First-principles data

formula	symmetry	system	method	remark	result
Al2SeS	R3m	at 3 GPa	r²SCAN+rVV10	-	harmonic average of the effective mass of holes over crystal directions 0.461 mₑ
Pb3TiZr2O9 (lead titanium zirconium oxide)	Cmmm, no. 65	at 3 GPa	LDA	doubtful	harmonic average of the effective mass of holes over crystal directions 0.427 mₑ
MoWS4 (molybdenum tungsten sulfide)	-	2D slab, +4.5% uniaxial strain in its plane, at right angles to a shortest lattice vector, other dimensions held	GFN1-xTB (tight binding)	-	harmonic average of the effective mass of holes over crystal directions 0.976 mₑ; energy difference ΔE with respect to the unstrained lattice 17.10 meV per atom; uniaxial stress (tension positive) 3.816 N/m
SrMgFeH6 (strontium magnesium iron hydride)	F-43m, no. 216	-	r2SCAN	doubtful	harmonic average of the effective mass of holes over crystal directions 8.049 mₑ
HfZr3O8 (hafnium zirconium oxide)	Pmm2, no. 25	-	PBE	doubtful	harmonic average of the effective mass of holes over crystal directions 1.594 mₑ
barium metaplumbate	Imma, no. 74	-1.5% uniaxial strain along [100]	r2SCAN	doubtful: the gap is so narrow that the bands may be inverted	harmonic average of the effective mass of holes over crystal directions 0.648 mₑ
Pb4SSeTe2	Pmm2	-1.6% biaxial strain in the (010) plane	mBJ+SOC	doubtful: the gap is so narrow that the bands may be inverted	harmonic average of the effective mass of holes over crystal directions 0.070 mₑ
Zn4S3Se	P3m1, no. 156	-	GLLB-SC	-	harmonic average of the effective mass of holes over crystal directions 0.426 mₑ
SnSi7C8	Pm, no. 6	+6.75% shear strain between [010] and [001]	PBEsol	-	harmonic average of the effective mass of holes over crystal directions 0.647 mₑ
Cd3Mg4O7 (cadmium magnesium oxide)	Imm2, no. 44	+1% uniaxial strain along [010]	mBJ	-	harmonic average of the effective mass of holes over crystal directions 1.857 mₑ
PbZnGeSe4	I-4, no. 82	on the lattice of PbZnSiSe4	rev-vdW-DF2	-	harmonic average of the effective mass of holes over crystal directions 0.840 mₑ
zinc pyroarsenate	C2/m, no. 12	-1.2% biaxial strain in the (010) plane	PBE+D3(BJ)	-	harmonic average of the effective mass of holes over crystal directions 1.820 mₑ